gaseous Y(NH2), name: amidoyttrium by binary-encounter-Bethe (BEB) theory on Hartree-Fock orbitals with an ωB97M-V threshold (remark: not checked against measurements; Hartree-Fock's electronic state may differ from DFT's) => total EI cross section (8 eV) 1.69 Å², total EI cross section (10 eV) 3.14 Å², total EI cross section (12 eV) 4.33 Å², total EI cross section (15 eV) 5.69 Å², total EI cross section (20 eV) 7.24 Å², total EI cross section (30 eV) 8.60 Å²
the gas-phase dissociative ionization e⁻ + SnCl4(OMe2) → SnCl3(OMe2) + Cl⁺ + 2 e⁻ by B2GP-PLYP-D3(BJ)//ωB97X-D3(BJ) (remark: not checked against measurements) => 0 K thermochemical threshold energy 16.29 eV
bare W(110) surface, inhibitor layer of aniline (bound by aniline → C6H6N* + ½ H2), A = 1.48 nm² per cell by r2SCAN+rVV10 (remark: this method missed its lab check on layers' densities and losses; the full layer's count is a toss-up) => number of molecules per unit area at saturation (until sites run out or further molecules gain over 2.0 eV less than the first) 2.7 molecules per nm²
amorphous HfO2 (6.7 OH/nm²) after dissociative adsorption of MoF6 to MoF5* and F* (one surface O transferred to Mo in the relaxed product), reaction MoOF5* + H2 → MoHOF4* + HF, A = 1.19 nm² per cell by r2SCAN+rVV10 (remark: not checked against measurements; one patch of a glass that a learned potential made; the precursor's own reaction is doubtful) => energy of the adsorbed products relative to the separated reactants 0.82 eV, reaction energy from the separated reactants to the separated products 1.54 eV, overall reaction energy, separated reactants to separated products (annealed surface) 1.31 eV, byproduct desorption energy, E_des 0.72 eV
bare Ru(0001) surface, reaction Hf(NMe2)4 → C8H23HfN4* + H* (by C-H scission; Hf(NMe2)4 = tetrakis(dimethylamido)hafnium) at a full inhibitor layer of hexamethyldisilazane (bound by SiMe3(NHSiMe3) → Si2C6H18N* + ½ H2; 1.9 per nm²), 1.57 nm² periodic slab, gas held at 10 Pa by transition-state theory on r2SCAN+rVV10 (remark: not checked against measurements; assumes that the H is carried off; other bonds change too; with estimated vibrations) => log10 of the net rate per site in s⁻¹ at 150 °C, for this reaction in the absence of competing ones -4.0, log10 of the net rate per site in s⁻¹ at 250 °C, for this reaction in the absence of competing ones -4.5, log10 of the net rate per site in s⁻¹ at 350 °C, for this reaction in the absence of competing ones -4.8
Si3N4-on-silicon system with (001) substrate orientation, Si atom (bonded to 1 O at 1.64 Å, 2 N at 1.71 to 1.76 Å and 1 Si at 2.40 Å; bonded to the added O; 0.5 Å into the amorphous Si3N4 from the interface) at an N dangling bond (backed by two Si) with O in place of the N (charge 0; 0.6 Å into the amorphous Si3N4 from the interface) in a stack by HSE06 ΔSCF (remark: atoms' shifts narrowly missed their lab check; one small model of the interface; the frozen core made Si's shifts 12% too large in test molecules) => Si 2p core-level shift (CLS) referenced to the same atom in the defect-free cell 0.51 eV
gas-phase dissociative electron attachment e⁻ + (SiMe2OMe)2O → (CH3)2SiOSi(CH3)2OCH3⁻ + OCH3, parent molecule: 1,3-dimethoxytetramethyldisiloxane by r2SCAN-D4//ωB97X-D3(BJ) (remark: not checked against measurements) => 0 K thermochemical threshold energy 3.93 eV
Pca2₁ HfO2 with 3.12% Mg on cation sites, compensated by vacancies on 1.56% of O sites, +2% biaxial strain relative to the polar phase's (111) plane, lowest-energy orientation for this phase, one Hf31MgO63 SQS cell by DFT (LDA) (remark: not checked against measurements) => shortest edge length of the pseudo-cubic unit cell 5.020 Å, intermediate-length cell edge in the pseudocubic setting 5.036 Å, maximum pseudocubic lattice parameter 5.220 Å
bare amorphous InGaZnO4, C atom (in C2H5Zn; bonded to 3 H and C) of reacted ZnEt2 (split into C2H5Zn (on O) and C2H5 (on In)), coverage 0.86 per nm² by PBEsol ΔSCF on r2SCAN+rVV10 geometries (remark: its lab check passed, but had no case like this; one small patch, and a learned potential made the glass; other products may be lower) => C 1s binding energy (referenced to the vacuum level of the adsorbate-free surface, calibrated to one measured line) 289.61 eV
gaseous ZnH(SiMe3), name: hydrido(trimethylsilyl)zinc by binary-encounter-Bethe (BEB) theory on Hartree-Fock orbitals with an ωB97M-V threshold (remark: not checked against measurements) => kiz (Maxwellian, Te = 2 eV) 5.5e-16 m³/s, kiz (Maxwellian, Te = 3 eV) 3.9e-15 m³/s, kiz (Maxwellian, Te = 5 eV) 2.3e-14 m³/s, kiz (Maxwellian, Te = 10 eV) 1.1e-13 m³/s
Si2H6(ads) on clean Cu(111), adsorbed as the whole molecule, 1.14 per square nanometre by r2SCAN+rVV10 (remark: this method missed its lab check; partly dissociated, with a bond stretched by over 18%; at best metastable, as a reacted form is lower in r2SCAN+rVV10) => ΔE_ads (negative means binding) -1.49 eV
Ta4N3 (space group I4/mmm), Ni migration by the vacancy mechanism, an ordered alloy, on Ta's site, paired with a vacancy of Ta, rich limits set by the pure elements or spontaneous vacancies, ignoring other compounds by DFT (r2SCAN) (remark: this method missed its lab check; diffusion in real samples may be far faster) => Q with thermal equilibrium vacancies (Ta-rich limit) 4.29 eV, Q with thermal equilibrium vacancies (N-rich limit) 4.01 eV
gas-phase dissociative ionization e⁻ + GeMe2Cl2 → GeMeCl2⁺ + CH3 + 2 e⁻ by ωB97M-V//ωB97X-D3(BJ) (remark: not checked against measurements) => 0 K thermochemical threshold energy 11.02 eV
the gas-phase reaction Zn(NEtMe)2 → ZnH(NEtMe) + MeN=CHMe by transition-state theory on ωB97M(2)//PBE0-D3(BJ) (remark: not checked against measurements) => log10 of the high-pressure-limit rate constant in s⁻¹ at 200 °C -6.2, log10 of the high-pressure-limit rate constant in s⁻¹ at 300 °C -2.7, log10 of the high-pressure-limit rate constant in s⁻¹ at 400 °C -0.3
isolated system of one neutral boron atom and one neutral vanadium atom, lowest-energy state found, with respect to the isolated atoms by scalar-relativistic MP2 (remark: not checked against measurements; far from CCSD(T), as second order isn't enough) => E_int at R = 1.5 Å -1.769 eV
wurtzite aluminum nitride, Sc_{Al} center by DD-RSH-CAM => emission linewidth at 300 K for electron capture by the +1 charge state 0.63 eV
(100)-oriented Si0.5Ge0.5 in the 2×1 dimer reconstruction with one chemisorbed H at every dimer atom, Cl atom (bonded to Si of the surface) of reacted ClF3 (split into Cl (on Si) and 3 × F (on Si)), coverage 0.82 × 10¹⁴ cm⁻² by r2SCAN+rVV10 (remark: one random arrangement of the alloy; other products may be lower) => length of the Cl-Si bond to the substrate 2.07 Å, height above the topmost non-hydrogen atom of the adsorbate-free surface 2.2 Å
H adatom layer on CoSi2(110) terminated by both Co and Si atoms, in-plane cell area 1.21 nm² by rev-vdW-DF2 (remark: not checked against measurements; lies above a mixture of thinner and denser layers in rev-vdW-DF2) => mean formation energy per adsorbate at 2.5 per nm², against H2(g) -0.27 eV
oxidative addition reaction Co(CO)3 + SiH4 → CoH(SiH3)(CO)3 in the gas phase by r2SCAN-D4//ωB97X-D3(BJ) (remark: the same calculation in ωB97M-V missed its lab check on transition metals' reaction enthalpies; the bond is only partly broken in the product) => H(products) − H(reactants) at 298 K -69.2 kJ/mol
bare Mo(110) surface, reaction Ru(tmm)(CO)3 → C7H5O3Ru* + H* (by C-H scission; Ru(tmm)(CO)3 = tricarbonyl(trimethylenemethane)ruthenium) at a full inhibitor layer of butanal (bound by butanal → C4H7O* + ½ H2; 5.9 per nm²), 1.54 nm² periodic slab, gas held at 10 Pa by transition-state theory on optB88-vdW//r2SCAN+rVV10 (remark: not checked against measurements; a higher saddle may lie on the way; an unconfirmed saddle; assumes that the H is carried off; the inhibitors move aside, over an unknown barrier; with estimated vibrations) => log10 of the net rate per site in s⁻¹ at 150 °C, for this reaction in the absence of competing ones -35.1, log10 of the net rate per site in s⁻¹ at 250 °C, for this reaction in the absence of competing ones -29.0, log10 of the net rate per site in s⁻¹ at 350 °C, for this reaction in the absence of competing ones -24.8
HfCp adsorbed on Si-terminated HfSi(210) (axes b < c < a) by r2SCAN+rVV10//rev-vdW-DF2 (remark: the same calculation in rev-vdW-DF2 missed its lab check) => formation energy relative to Hf(s), CH4(g) and H2(g) 5.02 eV
α-cristobalite SiO2(101) with 4.9 single silanols per nm², loss peak (mostly the O-H stretch of weakly hydrogen-bonded OH bonded to Si) in the infrared difference spectrum (after less before, reacting groups only, field normal to the surface, 20 cm-1 line width) of the step O-HfCl3* + H2O → O-HfCl2(OH)* + HCl (earlier: HfCl4 binds at O-H and loses Cl as HCl), 1.6 nm² cell by r2SCAN+rVV10 (remark: such values missed their lab check in r2SCAN+rVV10; the product may have lower forms) => harmonic wavenumber 3776 cm^-1
beta-gallia (space group C2/m), Fe_{i} center by DD-RSH-CAM (remark: a lower state may be missing; a further charge may be stable; this method missed its lab check) => lowest stable defect charge state 0.00 e
3C-SiC (space group F-43m), interstitial H, 3C polytype, charge -1, Td symmetry, local vibrational mode: the only one, 3-fold degenerate by DFT (r2SCAN) => deuterium isotopic shift Δν in the harmonic approximation (D substituted for the defect H) -377.8 cm^-1, harmonic isotopic frequency ratio ω_H/ωD (D substituted for the H atom of the defect) 1.354